{"compound": "single Pd atom on free-standing graphene with an O-doped divacancy (4 rim C atoms replaced by O)", "method": "HSE06+rVV10 on r2SCAN+rVV10 geometries", "remark": "not checked against measurements", "barrier to cross the sheet from its landing position [eV]": 2.52}
{"compound": "one Pt atom on free-standing monolayer 1T-PtSe2 with one Pt vacancy", "method": "HSE06+rVV10 on r2SCAN+rVV10 geometries", "remark": "not checked against measurements; a trap on the path costs more to leave; from below, a trap on the path costs more to leave", "activation energy for passing through the sheet from below, starting from the landing site [eV]": 2.46}
{"compound": "In adatom on free-standing 1L 1H-MoTe2 with one V_Mo point defect", "method": "HSE06+rVV10 on r2SCAN+rVV10 geometries", "remark": "not checked against measurements; a trap on the path costs more to leave; assumes that the spin changes freely; leaving the opening costs more", "barrier to cross the sheet from its landing position [eV]": 0.51}
{"compound": "one Y atom on an ideal, vacancy-free GaS ML membrane (freestanding)", "method": "r2SCAN+rVV10", "remark": "not checked against measurements; a trap on the path costs more to leave; assumes that the spin changes freely", "barrier to cross the sheet from its landing position [eV]": 0.55}
{"compound": "single Y atom on freestanding pristine monolayer MoS2 in the 1H phase", "method": "r2SCAN+rVV10", "remark": "not checked against measurements", "barrier to cross the sheet from its landing position [eV]": 4.38}
{"compound": "one Pb atom on a free-standing 1H-WSe2 monolayer with a top-bottom Se vacancy pair at the closest possible separation", "method": "HSE06+rVV10 on r2SCAN+rVV10 geometries", "remark": "not checked against measurements", "barrier to cross the sheet from its landing position [eV]": 3.31}
{"compound": "one K atom on free-standing pristine monolayer InSe", "method": "rev-vdW-DF2 on r2SCAN+rVV10 geometries", "remark": "not checked against measurements", "barrier to cross the sheet from its landing position [eV]": 2.73}
{"compound": "Li adatom on free-standing 1L 1H-MoSe2 with a V_Mo + 3V_Se defect complex of adjacent sites, cut from the upper face", "method": "RPBE on r2SCAN+rVV10 geometries", "remark": "not checked against measurements; leaving the opening costs more", "Ea for penetration of the sheet from above, from the landing site [eV]": 0.20, "activation energy for passing through the sheet from below, starting from the landing site [eV]": 0.07}
{"compound": "W adatom on free-standing graphene with a divacancy", "method": "r2SCAN+rVV10", "remark": "not checked against measurements; assumes that the spin changes freely; leaving the opening costs more", "barrier to cross the sheet from its landing position [eV]": 1.50}
{"compound": "one Li atom on free-standing pristine graphene, at 6% biaxial tension", "method": "rev-vdW-DF2 on r2SCAN+rVV10 geometries", "remark": "not checked against measurements", "barrier to cross the sheet from its landing position [eV]": 5.04}
{"compound": "Sn single atom on suspended monolayer h-BN containing a four-atom vacancy cluster (B + 3 nearest neighbours)", "method": "r2SCAN+rVV10", "remark": "not checked against measurements; a trap on the path costs more to leave; assumes that the spin changes freely", "barrier to cross the sheet from its landing position [eV]": 1.32}
{"compound": "Zn single atom + V_Se(top) in free-standing 1T-PtSe2 monolayer", "method": "rev-vdW-DF2 on r2SCAN+rVV10 geometries", "remark": "not checked against measurements; assumes that the spin changes freely", "Ea for penetration of the sheet from above, from the landing site [eV]": 1.44, "activation energy for passing through the sheet from below, starting from the landing site [eV]": 0.76}
{"compound": "Ru single atom + V_S(top) in free-standing 1T-SnS2 monolayer", "method": "rev-vdW-DF2 on r2SCAN+rVV10 geometries", "remark": "not checked against measurements; from below, a trap on the path costs more to leave", "Ea for penetration of the sheet from above, from the landing site [eV]": 1.76, "activation energy for passing through the sheet from below, starting from the landing site [eV]": 1.74}
{"compound": "one V atom on free-standing monolayer 1H-WSe2 with one Se vacancy in the upper face", "method": "r2SCAN+rVV10", "remark": "not checked against measurements; from below, a trap on the path costs more to leave", "Ea for penetration of the sheet from above, from the landing site [eV]": 2.97, "activation energy for passing through the sheet from below, starting from the landing site [eV]": 0.82}
{"compound": "one Cl atom on free-standing monolayer h-BN with a divacancy", "method": "RPBE-D3(0) on r2SCAN+rVV10 geometries", "remark": "r2SCAN+rVV10 missed the one such barrier measured; bonds of the sheet break open; only between two bound sites, not for getting free; leaving the opening costs more; partly strain, at r2SCAN+rVV10's lattice constant", "Ea for sheet penetration from the landing site [eV]": 1.01}
{"compound": "one Pb atom on a free-standing trigonal-prismatic (1H) MoS2 monolayer missing one S atom from its upper face", "method": "HSE06+rVV10 on r2SCAN+rVV10 geometries", "remark": "not checked against measurements; assumes that the spin changes freely", "Ea for penetration of the sheet from above, from the landing site [eV]": 7.71, "activation energy for passing through the sheet from below, starting from the landing site [eV]": 5.86}
{"compound": "one K atom on free-standing monolayer 1H-WSe2 with O in place of one Se of the upper face", "method": "RPBE on r2SCAN+rVV10 geometries", "remark": "not checked against measurements", "Ea for penetration of the sheet from above, from the landing site [eV]": 8.24, "activation energy for passing through the sheet from below, starting from the landing site [eV]": 7.75}
{"compound": "single Ti adatom on free-standing monolayer h-BN with one B monovacancy under 2% biaxial tensile strain", "method": "RPBE on r2SCAN+rVV10 geometries", "remark": "not checked against measurements; leaving the opening costs more", "barrier to cross the sheet from its landing position [eV]": 1.13}
{"compound": "single Zr atom on free-standing graphene with an N-doped divacancy (4 rim C atoms replaced by N)", "method": "HSE06+rVV10 on r2SCAN+rVV10 geometries", "remark": "not checked against measurements; leaving the opening costs more", "barrier to cross the sheet from its landing position [eV]": 1.42}
{"compound": "Cr adatom on free-standing 1L 1H-WSe2 with a V_W + 3V_Se defect complex of adjacent sites, cut from the upper face", "method": "r2SCAN+rVV10", "remark": "not checked against measurements; leaving the opening costs more", "Ea for penetration of the sheet from above, from the landing site [eV]": 0.14, "activation energy for passing through the sheet from below, starting from the landing site [eV]": 0.01}
{"compound": "single Cu atom on freestanding pristine monolayer MoSe2 in the 1H phase", "method": "r2SCAN+rVV10", "remark": "not checked against measurements", "barrier to cross the sheet from its landing position [eV]": 2.04}
{"compound": "K adatom on free-standing 1L 1H-WS2 with one V_W point defect", "method": "RPBE on r2SCAN+rVV10 geometries", "remark": "not checked against measurements", "barrier to cross the sheet from its landing position [eV]": 3.25}
{"compound": "one Sb atom on free-standing monolayer 1H-MoSe2 with two Se vacancies, one in each face and as close as they can be", "method": "HSE06+rVV10 on r2SCAN+rVV10 geometries", "remark": "not checked against measurements; leaving the opening costs more", "barrier to cross the sheet from its landing position [eV]": 1.84}
{"compound": "one Fe atom on a free-standing 1H-MoSe2 monolayer with a top-bottom Se vacancy pair at the closest possible separation", "method": "r2SCAN+rVV10", "remark": "not checked against measurements; assumes that the spin changes freely; leaving the opening costs more", "barrier to cross the sheet from its landing position [eV]": 1.61}
{"compound": "one Au atom on free-standing pristine monolayer 1H-WSe2, at 6% biaxial tension", "method": "HSE06+rVV10 on r2SCAN+rVV10 geometries", "remark": "not checked against measurements", "barrier to cross the sheet from its landing position [eV]": 1.09}
{"compound": "lone magnesium atom on a free-standing one-layer 1H-MoSe2 membrane with a small pore of two neighbouring missing Se columns", "method": "HSE06+rVV10 on r2SCAN+rVV10 geometries", "remark": "not checked against measurements; assumes that the spin changes freely; leaving the opening costs more", "barrier to cross the sheet from its landing position [eV]": 0.32, "permeation barrier across the sheet, referenced to the lowest-energy site [eV]": 0.32}
{"compound": "one K atom on free-standing monolayer h-BN with a six-atom hole (one ring) whose 6 rim atoms each carry one H", "method": "r2SCAN+rVV10", "remark": "not checked against measurements", "barrier to cross the sheet from its landing position [eV]": 1.63}
{"compound": "one Nb atom on free-standing monolayer 1H-MoS2 with a 21.8° tilt boundary of pentagons and heptagons, with Mo-Mo bonds", "method": "rev-vdW-DF2 on r2SCAN+rVV10 geometries", "remark": "not checked against measurements; leaving the opening costs more", "barrier to cross the sheet from its landing position [eV]": 1.07}
{"compound": "one Ga atom on free-standing pristine monolayer GaS", "method": "r2SCAN+rVV10", "remark": "not checked against measurements", "barrier to cross the sheet from its landing position [eV]": 1.75}
{"compound": "single Ru atom on free-standing graphene with a V_C monovacancy, 4% biaxial tensile strain", "method": "HSE06+rVV10 on r2SCAN+rVV10 geometries", "remark": "not checked against measurements; leaving the opening costs more", "barrier to cross the sheet from its landing position [eV]": 2.14}
{"compound": "one Ir atom on free-standing pristine graphene, at 6% biaxial tension", "method": "r2SCAN+rVV10", "remark": "not checked against measurements", "barrier to cross the sheet from its landing position [eV]": 2.45}
{"compound": "one Ta atom on free-standing monolayer 1H-MoS2 with Nb in place of one Mo", "method": "r2SCAN+rVV10", "remark": "not checked against measurements; a trap on the path costs more to leave; assumes that the spin changes freely", "barrier to cross the sheet from its landing position [eV]": 1.67}